First-principles data

Calculations on the band of the O-H stretch of OH bonded to Hf and Sn (one mode per cell) at the reacting site after the step Sn-O-H* + HfCl4 → Sn-O-HfCl3* + HCl (earlier: SnCl4 binds at O-H and loses Cl as HCl, then H2O replaces the grafted group's Cl with OH, releasing HCl (three times)) on α-cristobalite SiO₂(101) surface with 4.9 single silanol groups per nm² (in-plane cell area of 1.6 nm²) with rev-vdW-DF2 (remark: the product may have lower forms) yield an average bond length for the stretching mode of 0.975 Å.